| crystal | symmetry | case | theory | work function [eV] |
|---|---|---|---|---|
| W₂VGeSi₅ | I4mm, no. 107 | (110) facet, 4.5 Å film | r2SCAN | 4.47 |
| InZnZr₂ | - | (100) surface slab, about 11 Å thick ({110} on the underlying tetragonal axes), with Cd for the outermost In | PBEsol | 3.92 |